First-principles data

Compound  Symmetry  Theory  Result  experiment
ideal β-cristobalite silica  -  r²SCAN  formation energy from the elements -3.00 eV per atom  formation enthalpy -209.3 kcal/mol (β-cristobalite, 298 K)
W8Ge  R-3, No. 148  r²SCAN  mean atomic volume 15.7 Å³ per atom  -